DFT results

1. orthorhombic Al$_{2}$BN$_{3}$ in Cmc2$_{1}$: LDA (remark: doubtful: it includes the strain energy of another functional's geometry) formation energy -1.74 eV/atom
2. tetragonal nickel gallium silicide (Ni$_{6}$GaSi) in P4/mmm, $\mathrm{Pt_{Ni}}$ (next to 4 Ga and 8 Ni), substitution level 1/24: revTPSS total spin moment m$_{s}$ of the cell 4.423 μB, largest atomic spin magnetic moment 0.245 μB
3. tetragonal calcium nickel silicide (CaNi$_{2}$Si$_{2}$) in I4/mmm, (100) surface plane, 4.0 Å slab: LDA electron work function 3.98 eV
4. triclinic Al$_{3}$As$_{4}$Ga$_{2}$InP$_{2}$ in P1: r²SCAN reciprocal of the direction-averaged inverse hole effective mass 0.241 m0
5. ZrPtS2Se2 in Pm: rev-vdW-DF2 formation energy -0.91 eV/atom
6. hexagonal ordered Si$_{0.5}$Ge$_{0.5}$ (10$\bar{1}$0) in P6$_{3}$mc, 13.6-Å-thick slab passivated with hydrogen: HSE06@PBE computed minimum direct energy gap 1.258 eV
7. Ca3Ag3As2P in P-62m: RPBE bulk modulus B 56 GPa
8. orthorhombic Ge$_{2}$HfSi$_{2}$Zr in F222: PBE D(E) averaged from about 0.4 eV below to about 0.4 eV above E$_{F}$ 0.318 states/eV per atom
9. tetragonal AsOYZn in P4/nmm: LDA (remark: doubtful: it includes the strain energy of another functional's geometry) formation energy -1.98 eV/atom
10. orthorhombic ordered Ta$_{0.25}$Nb$_{0.75}$P in Pmm2, $\mathrm{Zr_{Nb}}$ (site 3 of 3), -1.2% biaxial strain in the (010) plane ({100} in the parent tetragonal cell), 1/12 doping: PBEsol (remark: doubtful: the average over energy may be far from the value at the Fermi level itself, and can even change the other way) D(E) averaged from about 0.4 eV below to about 0.4 eV above E$_{F}$ 0.342 states/eV per atom
11. hcp Ni in P6$_{3}$/mmc, $\mathrm{Cu_{Ni}}$, 6.25% Cu substitution: r²SCAN D(E) averaged from about 0.4 eV below to about 0.4 eV above E$_{F}$ 1.364 states/eV per atom, spin polarisation in the vicinity of the Fermi level -78.00 %, total spin moment m$_{s}$ of the cell 10.37 μB, largest atomic spin magnetic moment 0.772 μB
12. Na6Cl5Br in P2/m, neutral Na vacancy (site 4 of 4), 24-atom cell: rSCAN computed max. energy gap near E$_{F}$ 5.506 eV, computed HOMO-LUMO energy gap ΔE$_{HL}$ 0.000 eV
13. GeBi2Se2Te2 in R3m: rev-vdW-DF2 formation energy -0.26 eV/atom
14. BiSb in R3m, (11-20) surface, 4.4 Å film: PBE+D3(BJ) (remark: doubtful) electron work function 4.27 eV
15. tetragonal AgBrCl$_{3}$Li$_{3}$ (100) in I4mm, 7.8 Å slab: PBE computed bandgap energy 2.77 eV
16. trigonal CGeSi$_{2}$ in P3m1, $\mathrm{Ga_{Si}}$ (next to 1 Ge and 3 Si), 25% Ga substitution: MS2 D(E) averaged from about 0.4 eV below to about 0.4 eV above E$_{F}$ 0.158 states/eV per atom